DFT results

Crystal & Space group & System & Method & Remark & Result \\
\hline
orthorhombic Ru$_{2}$TiWC$_{4}$ & Pmm2, #25 & - & r²SCAN & - & mean atomic volume 10.0 Å^3/atom \\
tetragonal NiFeSi$_{2}$ & P4/mmm, #123 & - & HSE06 & - & DOS near E$_{F}$ (about ±0.2 eV) 0.152 states/eV per atom; near-E$_{F}$ spin polarization 4.90 %; G$_{VRH}$ 37.41 GPa; Young's modulus (Voigt–Reuss–Hill average) 105.6 GPa; elastic stiffness constant C$_{11}$ 269.6 GPa; elastic stiffness constant C$_{12}$ 168.0 GPa \\
monoclinic Cu$_{3}$AsTe$_{2}$Se$_{2}$ & C2, #5 & +2% [001] uniaxial strain & HSE06 & - & E$_{strain}$ 1.335 meV/atom; longitudinal stress in uniaxial tension (+) or compression (−) 0.884 GPa \\
orthorhombic MgCaS$_{2}$ & Cmcm, #63 & - & HSE06 & - & a 4.074 Å; b-axis lattice constant 15.86 Å; c-axis length 5.521 Å; crystallographic density D$_{x}$ 2.393 g/cc; nearest-neighbor distance averaged over all atoms 2.525 Å; average distance between S and its 5 nearest neighbours 2.699 Å \\
rhombohedral Pb$_{2}$Cs$_{2}$O$_{3}$ & R$\bar{3}$m, #166 & - & GAM & - & elastic stiffness constant C$_{13}$ 4.02 GPa; elastic stiffness constant C$_{33}$ 27.90 GPa; elastic stiffness constant C$_{44}$ 7.00 GPa; ν$_{VRH}$ 0.226; polycrystalline P-wave velocity 2.481 km/s; transverse sound velocity v$_{t}$ of the polycrystalline aggregate 1.476 km/s \\
tetragonal ordered Sr$_{0.5}$Ca$_{0.5}$O & P4/mmm, #123 & - & PBEsol & doubtful: two programs disagree under PBEsol & c-axis lattice thermal conductivity at 300 K 5.951 W/(m K) \\
trigonal ordered Mg$_{0.25}$Hg$_{0.125}$Zn$_{0.625}$Se & P3m1, #156 & +3% [11$\bar{2}$0] uniaxial strain & HSE06 & - & lowest ω$_{opt}$(Γ) (< 0 if imaginary) 18.60 cm⁻¹ \\
orthorhombic GaAuSSe & I2$_{1}$2$_{1}$2$_{1}$, #24 & - & SevenNet-0 (machine-learned potential) & doubtful: it relaxed to a cell whose proportions differ from the given one's by over 8% & G$_{VRH}$ 14.20 GPa; Young's modulus (Voigt–Reuss–Hill average) 39.10 GPa; ν$_{VRH}$ 0.376; polycrystalline P-wave velocity 3.256 km/s; transverse sound velocity v$_{t}$ of the polycrystalline aggregate 1.450 km/s; Debye temperature Θ$_{D}$ from the average sound velocity 170.8 K \\
orthorhombic MoYN$_{3}$ & Ama2, #40 & +0.75% biaxial strain parallel to (010) & r²SCAN & - & largest N–ligand distance in the first coordination shell 2.132 Å; out-of-plane strain normal to (010) -0.729 % \\
Na4SSe & R-3m & - & r²SCAN & - & heat of formation -1.28 eV/atom \\
orthorhombic MoZrS$_{4}$ & Pmmn, #59 & +3.6% strain along the [100] axis, no transverse cell relaxation & GFN1-xTB (tight binding) & doubtful: it relaxed to a cell whose proportions differ from the given one's by over 8% & E$_{strain}$ 9.198 meV/atom; longitudinal stress in uniaxial tension (+) or compression (−) 3.865 GPa \\
orthorhombic CdHgBeS$_{3}$ & Imm2, #44 & - & PBEsol & - & mean atomic volume 20.9 Å^3/atom \\
MgPbSeS & I41md & - & PBEsol & - & lowest ω$_{opt}$(Γ) (< 0 if imaginary) -103.9 cm⁻¹ \\
hexagonal PtSrP & P6$_{3}$/mmc, #194 & - & HSE06 & - & calculated band gap 0.00 eV \\
orthorhombic Al$_{4}$PtRh$_{3}$ & Pmmm, #47 & pressurized to 6 GPa & PBEsol+DMFT & - & maximum long-time d-shell magnetic moment in the paramagnetic phase 0.026 Bohr magnetons; instantaneous d-shell moment (maximum over sites) 1.109 Bohr magnetons; quasi-particle mass in units of the bare band mass 1.051 \\
Hf2Ti2P & P-3m1 & - & MACE-MPA-0 (machine-learned potential) & - & elastic stiffness constant C$_{44}$ 53.35 GPa; ν$_{VRH}$ 0.381; polycrystalline P-wave velocity 4.342 km/s; transverse sound velocity v$_{t}$ of the polycrystalline aggregate 1.904 km/s; Debye temperature Θ$_{D}$ from the average sound velocity 239.2 K \\
hexagonal Al$_{3}$ZnHf$_{3}$Si$_{2}$ & P$\bar{6}$2m, #189 & - & HSE06 & doubtful: it includes the strain energy of another functional's geometry & heat of formation -0.47 eV/atom \\
tetragonal Zn$_{3}$AuBa & I4mm, #107 & - & r²SCAN & - & heat of formation -0.37 eV/atom \\
monoclinic ZrCu$_{2}$Te$_{3}$ & C2/m, #12 & pressurized to 2 GPa & HSE06 & - & mean atomic volume 24.4 Å^3/atom \\
Ti2CuGe & P4/mmm & -1% biaxial strain in the (001) plane & LDA (VWN) & - & DOS near E$_{F}$ (about ±0.2 eV) 1.011 states/eV per atom; average band velocity magnitude at E$_{F}$ 2.655 10⁵ m/s \\
monoclinic ordered YAgTe$_{0.5}$S$_{0.5}$Se & Cm, #8 & - & PBEsol+SOC & - & hole eff. mass (directional harmonic avg.) 0.363 m₀ \\
monoclinic ordered Sc$_{0.25}$Al$_{0.75}$N & Pm, #6 & +2% biaxial strain parallel to (100) & PBEsol & - & E$_{strain}$ 8.256 meV/atom; average in-plane stress (tensile positive) 5.695 GPa \\
monoclinic Ni$_{5}$Co$_{2}$Fe & P2/m, #10 & - & PET-OMat-S (machine-learned potential) & - & mean atomic volume 10.9 Å^3/atom \\
rhombohedral MoNbVP$_{3}$ & R3, #146 & - & SevenNet-0 (machine-learned potential) & without LO-TO splitting & top zone-centre optical mode 328 cm⁻¹ \\